Computed values

## B6N5As (Cm), at 8 GPa
r²SCAN results
lattice constant a: 10.01 Å
lattice constant b: 2.665 Å
lattice constant c: 6.468 Å
density: 4.206 g/cm³
mean distance to the nearest neighbour: 1.595 Å
shortest distance from As to its first shell of neighbours: 1.847 Å

## L10 FePd (P4/mmm), at 5 GPa
GGA-PBEsol results
lattice constant a: 2.642 Å
lattice constant c: 3.681 Å
density: 10.49 g/cm³
mean distance to the nearest neighbour: 2.623 Å
shortest distance from Pd to its first shell of neighbours: 2.623 Å
longest distance from Pd to its first shell of neighbours: 2.642 Å
expt.: FePd (L1_0, P4/mmm) at ambient pressure: a = 2.73, c = 3.73 Å (small primitive tetragonal cell)